| Compound | Space group | System | Functional | Remark | Result |
|---|---|---|---|---|---|
| potassium vanadium chloride (KV2Cl6) | P-31m | - | HSE06 | - | largest on-site spin moment 2.316 μB |
| intermetallic MgZrZn2 (110) surface | P4/mmm | 4.4 Å film | PBEsol | - | E_surf 1.27 J m-2 |
| MgTiNb2O8 | C2 | neutral O vacancy (site 4 of 4), 24-atom cell, from the pure elements | MACE-MPA-0 (machine-learned potential) | - | E_form 4.37 eV |
| Cu3TaNbO8 | P1 | - | SevenNet-0 (machine-learned potential) | not the ground state | formation energy from the elements -1.68 eV atom⁻¹ |
| Po3Se | Im-3m | - | WC | doubtful: the k-mesh, or the interpolation on it, may be too coarse | polycrystalline shear modulus in the Voigt-Reuss-Hill approximation 10.10 GPa; Hill-averaged Young's modulus 28.59 GPa |
| Ag2CdSiS4 | Pmn21 | Bi substituting for Si, 1 in 4 | PBEsol | - | energy of substitution 2.57 eV |
| intermetallic Sc6AlSn | P4/mmm | Sb_Sn, 1 in 4 | HSE06 | doubtful: it includes the strain energy of another functional's geometry | energy of substitution -0.19 eV |
| cubic perovskite FeO3Sr | - | - | PET-OMat-S (machine-learned potential) | - | polycrystalline shear modulus in the Voigt-Reuss-Hill approximation 84.80 GPa; Hill-averaged Young's modulus 208.3 GPa; elastic modulus C11 235.4 GPa; elastic modulus C12 73.92 GPa; elastic modulus C44 87.63 GPa; VRH Poisson's ratio 0.228 |